Simulation summary

Calculations on Sn substituting for Bi (site 4 of 5) in Bi5SbTe9 in P3m1 (1 in 15) with DFT-LDA (remark: doubtful: it includes the strain energy of another functional's geometry) yield an energy of substitution of 0.14 eV.

Calculations on S substituting for Br (next to 2 Ca) in Rb2CaBr4 in C2/m (1 in 20) with DFT (PBEsol) yield an energy of substitution of 2.72 eV.

With MS0, we obtain for Sn substituting for In (site 1 of 2) in InGaAs2 in I-42m (1 in 8) (remark: doubtful: it includes the strain energy of another functional's geometry) an energy of substitution of 0.92 eV.

With PET-OMat-S (machine-learned potential), we obtain for Co substituting for Ir in V6IrNi in Pm-3 (1 in 4) an energy of substitution of 1.28 eV.

Calculations on Zn_Cd in Pb2CdSn3S6 in P-1, No. 2 (1 of 4 replaced) with DFT-LDA (remark: doubtful: it includes the strain energy of another functional's geometry) yield an energy of substitution of 0.08 eV.

With r2SCAN meta-GGA, we obtain for Sr_Ba in Ba2ZnAl7 in P-4m2, No. 115 (1 of 8 replaced) an energy of substitution of 0.05 eV.

Calculations on As_Ge (site 1 of 3) in SnGe7 in R3, No. 146 (1 of 28 replaced) with DFT-LDA yield an energy of substitution of 0.02 eV.

Calculations on Pd_Cu in SrCuBi in P63/mmc, No. 194 (1 of 8 replaced) with r2SCAN meta-GGA yield an energy of substitution of -0.77 eV.